Computed values

MgCN2 [R-3m], Ga_{Mg}, 6.25% Ga doping by DFT-HSE06 -> calculated max. energy gap near EF 2.879 eV, calculated occupied-unoccupied gap 0.862 eV, M_tot per cell 1 μB, largest local magnetic moment (spin contribution) 0.391 μB